Simulation summary

- Cs4Sb2S5 (Cm): r²SCAN+rVV10 electron effective mass mn* (density of states) 2.6 m0, conduction-band effective DOS at 300 K 1.1e+20 cm^-3, CB1–CB2 separation 0.26 eV, effective hole mass 3.6 m0, valence band DOS mass 3.3 m0, VB effective density of states at 300 K 1.5e+20 cm^-3